{"compound": "In2GaP3", "space_group": "Cm, No. 8", "system": "-1% (001) biaxial strain", "method": "PET-OMAD-S (machine-learned potential)", "cell volume per atom [Å3/atom]": 23.2}
{"compound": "Fe2Co4GePb", "space_group": "P4/mmm", "method": "DFT (PBE)", "remark": "doubtful: it includes the strain energy of another functional's geometry", "formation energy [eV/atom]": 0.10}
{"compound": "VReS2Se2", "system": "ultrathin sheet, using the MoReS2Se2 cell parameters", "method": "DFT (PBEsol)", "remark": "doubtful", "EA [eV]": 4.65}
{"compound": "AsP", "system": "sheet, +0.75% biaxial strain in its plane", "method": "HSE06@PBE", "calculated minimum vertical band gap [eV]": 1.440}
{"compound": "Ca2H3AsO6", "space_group": "P-62m, No. 189", "method": "DFT (r2SCAN)", "volumetric mass density [g/cm³]": 3.240, "average nearest-neighbor distance ⟨dNN⟩ [angstrom]": 1.444, "cell parameter a [angstrom]": 6.599, "cell length c [angstrom]": 3.453}
{"compound": "CdCrMnO4", "space_group": "C2/c, No. 15", "system": "strained +3.6% in shear between [100] and [010]", "method": "AM05", "calculated minimum vertical band gap [eV]": 0.465}
{"compound": "B2 ZrRu", "method": "RPBE", "density of states within about 0.2 eV of the Fermi energy [states/eV per atom]": 0.322, "mean Fermi velocity ⟨vF⟩ [10⁵ m/s]": 6.376}
{"compound": "bismuth sulfobromide", "system": "ultrathin sheet, ε_biax = -0.75% in plane", "method": "DFT (PBEsol)", "electron effective mass [m₀]": 0.15}
{"compound": "Ge3As4", "space_group": "P-43m, No. 215", "method": "DFT (PBE)", "cell parameter a [angstrom]": 5.523, "volumetric mass density [g/cm³]": 5.101, "average nearest-neighbor distance ⟨dNN⟩ [angstrom]": 2.508}
{"compound": "cadmium metastannate", "space_group": "C2/m, No. 12", "system": "-1.2% (001) biaxial strain", "method": "MACE-MPA-0 (machine-learned potential)", "cell volume per atom [Å3/atom]": 14.3}
{"compound": "MoSeTe", "system": "sheet", "method": "WC", "orientationally averaged effective hole mass (harmonic average) [m₀]": 0.701}
{"compound": "Na2La2Sn3O10", "space_group": "I4/mmm", "method": "DFT-LDA", "electron effective mass [m₀]": 0.27}
{"compound": "Mo4S5Se3", "space_group": "P3m1, No. 156", "system": "-1% (0001) biaxial strain", "method": "DFT-LDA", "calculated minimum vertical band gap [eV]": 0.681}
{"compound": "Sr2ZrTiO6", "space_group": "Amm2, No. 38", "method": "hybrid DFT (HSE06)", "calculated energy gap [eV]": 4.22}
{"compound": "Al3PAsSb", "space_group": "P3m1, No. 156", "method": "DFT (r2SCAN)", "cell parameter a [angstrom]": 4.079, "cell length c [angstrom]": 10.04, "volumetric mass density [g/cm³]": 3.542, "average nearest-neighbor distance ⟨dNN⟩ [angstrom]": 2.454, "shortest Al nearest-neighbour distance [angstrom]": 2.370, "first-shell Al bond distance (max.) [angstrom]": 2.658}
{"compound": "VSiC2", "space_group": "P3m1, No. 156", "method": "PET-MAD-S 1.6 (machine-learned potential)", "cell volume per atom [Å3/atom]": 10.9}
{"compound": "TaAl5", "space_group": "R-3c, No. 167", "system": "+0.75% uniaxial strain parallel to [0001]", "method": "DFT (PBE)", "density of states within about 0.4 eV of the Fermi energy [states/eV per atom]": 0.282, "uniaxial normal stress (compression negative) [GPa]": 1.716}
{"compound": "Sr3Si2P4", "space_group": "C2/c, No. 15", "method": "SevenNet-l3i5 (machine-learned potential)", "compression modulus [GPa]": 47}
{"compound": "barium titanate", "space_group": "Amm2, No. 38", "system": "-0.8% (001) biaxial strain", "method": "DFT (PBEsol)", "static dielectric constant ε0": 119.8, "measured": "unstrained BaTiO3 (orthorhombic, Amm2): static permittivity 800 (213 to 268 K, approximate, below 1e8 Hz)"}
{"compound": "zinc germanium nitride", "space_group": "P-6m2, No. 187", "system": "using the ZnSiN2 cell parameters", "method": "PBE+D3(BJ)", "density of states within about 0.2 eV of the Fermi energy [states/eV per atom]": 0.271, "mean Fermi velocity ⟨vF⟩ [10⁵ m/s]": 4.320}
{"compound": "Sr4Co6MoO16", "space_group": "Fmm2", "method": "PBE+U", "highest spin magnetic moment among all atomic sites [Bohr magnetons]": 2.950}
{"compound": "WMoO6", "space_group": "P4mm, No. 99", "method": "PET-MAD-S 1.6 (machine-learned potential)", "lowest Γ-point phonon frequency excluding acoustic modes (imaginary reported as negative) [1/cm]": -177.6}
{"compound": "sodium cuprate(III)", "space_group": "Cmc2_1, No. 36", "method": "DFT (PBEsol)", "structural energy difference relative to the Cmcm form [meV/atom]": 53.61}
{"compound": "niobium arsenide", "space_group": "I4_1md, No. 109", "method": "DFT (PBE)", "formation energy [eV/atom]": -0.65}
{"compound": "HfTiN2", "space_group": "P4/mmm, No. 123", "system": "(100)-plane biaxial strain: +1%, cell clamped out of plane", "method": "DFT (PBEsol)", "average nearest-neighbor distance ⟨dNN⟩ [angstrom]": 2.200, "shortest Ti nearest-neighbour distance [angstrom]": 2.200, "first-shell Ti bond distance (max.) [angstrom]": 2.206}
{"compound": "AgBiCl4", "system": "sheet", "method": "DFT (PBEsol)", "cell parameter a [angstrom]": 3.970, "b [angstrom]": 7.035, "average nearest-neighbor distance ⟨dNN⟩ [angstrom]": 2.689, "separation of the outermost nuclei along the surface normal [angstrom]": 3.220, "shortest Bi nearest-neighbour distance [angstrom]": 2.684, "first-shell Bi bond distance (max.) [angstrom]": 2.742}
{"compound": "cesium thallium trichloride", "space_group": "Fm-3m, No. 225", "system": "+2% uniaxial strain parallel to [110]", "method": "DFT (PBEsol)", "electron effective mass [m₀]": 0.24}
{"compound": "ScGaGeSiO7", "space_group": "P1, No. 1", "system": "-1% (001) biaxial strain", "method": "hybrid DFT (HSE06)", "calculated minimum vertical band gap [eV]": 5.897}
{"compound": "AgScSSe", "space_group": "Cc, No. 9", "method": "PET-OMat-S (machine-learned potential)", "cell volume per atom [Å3/atom]": 26.3}
{"compound": "tetragonal Nb5Ge3", "system": "+2% (001) biaxial strain", "method": "DFT (PBE)", "cell volume per atom [Å3/atom]": 17.4}
{"compound": "Zr2CoNiIn", "space_group": "Cmmm, No. 65", "system": "-1.5% (001) biaxial strain", "method": "PET-OMat-S (machine-learned potential)", "energy relative to the unstrained structure [meV/atom]": 4.180, "average in-plane normal stress (+ tensile, − compressive) [GPa]": -2.683}
{"compound": "BaSr2PAs", "space_group": "P4mm, No. 99", "method": "DFT (PBE)", "remark": "doubtful", "direction-averaged optical dielectric constant": 6.590, "directionally averaged long-wavelength refractive index": 2.567}